Simulation summary

HfTe (P-6m2), neutral Hf interstitial, 36-atom cell by r²SCAN -> density of states within about 0.4 eV of the Fermi energy 0.313 states/eV per atom
monoclinic TiHfS4 (P21/m), neutral S vacancy (VS) (next to 2 Hf and 1 Ti), 36 atoms per supercell, pure elements as reference by N12 (remark: doubtful: it includes the strain energy of another functional's geometry) -> defect formation enthalpy ΔHf 1.9 eV
A15 AuNb3, Y at the Nb position (YNb), on 1 of 24 sublattice sites by HISS -> density of states within about 0.4 eV of the Fermi energy 0.824 states/eV per atom
tetragonal TlNi2Se2 (I4/mmm), (101) surface, 11.0 Å thick by rVV10 -> density of states within about 0.2 eV of the Fermi energy 0.874 states/eV per atom
rocksalt GaTe, (001) surface, 11.6 Å thick by LDA (remark: doubtful: it includes the strain energy of another functional's geometry) -> γ_surf 0.4 J/m2
Ba2GeAs2 (P21/c), Sb substituting for Ge, 1 in 8 by r²SCAN -> cell length a 8.808 Å, unit-cell parameter b 9.799 Å, lattice constant c 7.742 Å, average distance from the dopant site to its 3 nearest neighbors 2.650 Å, change in average atomic volume 0.850 %
tetragonal Mo2W4Nb3Ta3 (I4/mmm) by LAK (remark: doubtful: it includes the strain energy of another functional's geometry) -> formation energy per atom -0.1 eV/atom
tetragonal CaLiAs (P4/nmm), (100) surface, 10.5 Å thick by HISS -> conduction band minimum below the vacuum level 1.8 eV
Hf2ZrTi2S10 (P3m1), Fe substituting for Ti (site 1 of 2), 1 in 6 by HSE12 (remark: doubtful: the run may have ended in a false, metastable or unconverged electronic or spin state) -> calculated largest spacing between adjacent energy levels near the Fermi level 0.573 eV, calculated energy separation between the highest filled and lowest empty states 0.000 eV, total spin moment per cell 0.500 Bohr magnetons, largest on-site spin moment 1.516 Bohr magnetons
trigonal Al6In2P5As3 (P3m1) by HSE06 -> calculated largest spacing between adjacent energy levels near the Fermi level 1.499 eV, calculated energy separation between the highest filled and lowest empty states 1.499 eV
orthorhombic Ga5SbAs2Se3 (Pmm2) by HSE06 -> incompressibility 46 GPa
orthorhombic CuPd6Co4Fe (Pmm2) by PBEsol -> net magnetic moment μ 1.0 μ_B/atom
orthorhombic SnAlCu14 (Amm2), neutral B interstitial (B_i), supercell of 48 atoms by HISS -> density of states within about 0.4 eV of the Fermi energy 0.207 states/eV per atom
trigonal NbTa2Cr3C6 (P3m1), P at the C position (PC) (site 5 of 6), on 1 of 24 sublattice sites by PBEsol -> cell length a 3.083 Å, lattice constant c 14.39 Å, average distance from the dopant site to its 6 nearest neighbors 2.343 Å, change in average atomic volume 1.636 %
monoclinic LuCa4B3O10 (Cm), Si at the B position (SiB) (site 2 of 2), on 1 of 6 sublattice sites by r²SCAN -> cell length a 8.105 Å, unit-cell parameter b 16.10 Å, lattice constant c 3.530 Å, average distance from the dopant site to its 3 nearest neighbors 1.611 Å, change in average atomic volume 2.583 %
tetragonal NiGe (P4/nmm), (001) surface, 4.8 Å thick by r²SCAN+rVV10 (remark: doubtful) -> density of states within about 0.2 eV of the Fermi energy 0.269 states/eV per atom
rhombohedral AlCu2Co2 (R-3m), Ga at the Al position (GaAl), on 1 of 7 sublattice sites by r²SCAN -> degree of spin polarisation around EF -46.26 %, largest on-site spin moment 1.717 Bohr magnetons
Pt7ZnSi2 (I4/mmm) by r²SCAN+SOC -> density of states within about 0.4 eV of the Fermi energy 0.401 states/eV per atom
Pb4Sn2Te5Se (C2/m) by r²SCAN -> formation energy per atom -0.4 eV/atom
hexagonal YCaS2 (P63/mmc), (11-20) surface, 7.7 Å thick by HSE06 -> density of states within about 0.2 eV of the Fermi energy 0.554 states/eV per atom
PdNiAu6 (I4/mmm), (100) surface, 10.1 Å film by r²SCAN -> vacuum work function 5.2 eV
monoclinic Zn3MgS3Te (Pm), Li at the Zn position (LiZn) (site 3 of 3), 16.7% Li substitution by B3PW91 (remark: doubtful) -> calculated largest spacing between adjacent energy levels near the Fermi level 1.443 eV, total spin moment per cell 0.000 Bohr magnetons, largest on-site spin moment 0.000 Bohr magnetons
cubic NiRh2Ge (Fm-3m) by MACE-MPA-0 (machine-learned potential) (remark: without LO-TO splitting) -> highest-frequency Γ mode without LO–TO splitting 180 1/cm
Ti2NbRh3 (P4/mmm), (110) surface, 8.2 Å film by r²SCAN+SOC -> calculated electronic band gap 0.0 eV
orthorhombic PtSnO4 (Cmmm), (100) surface, 13.1 Å thick by HSEsol -> calculated minimum direct energy gap 1.285 eV
tetragonal BiIn3Te4 (I4/mmm), neutral antisite Bi on the Te sublattice (BiTe) (next to 1 Bi and 5 In), 32 atoms per supercell, pure elements as reference by PBEsol -> defect formation enthalpy ΔHf 0.5 eV
Sr5Ge3 (I4/mcm), La substituting for Sr (4-fold site), 10% La by PBEsol (remark: doubtful: the average over energy may be far from the value at the Fermi level itself, and can even change the other way) -> density of states within about 0.4 eV of the Fermi energy 0.420 states/eV per atom
tetragonal Ir5W4Mg (P4/mmm) by OFR2 -> density of states within about 0.2 eV of the Fermi energy 0.461 states/eV per atom
tetragonal Mo3Ta (P4/nmm), Zr at the Ta position (ZrTa), on 1 of 8 sublattice sites by PET-OMat-S (machine-learned potential) -> substitutional energy 0.4 eV
Ba2CuP2O8 (C2/m), (001) surface, 19.8 Å film by HSE06 (remark: not the ground state) -> largest on-site spin moment 0.771 Bohr magnetons
monoclinic Ti5TaO12 (C2/m), neutral O vacancy (VO) (site 2 of 5), 36 atoms per supercell, pure elements as reference by HSE06 (remark: doubtful: it includes the strain energy of another functional's geometry) -> defect formation enthalpy ΔHf 6.3 eV
tetragonal Hg2CdTe3 (I-4m2), (100) surface, 9.2 Å thick by HSE06 (remark: doubtful: it includes the strain energy of another functional's geometry) -> γ_surf 0.2 J/m2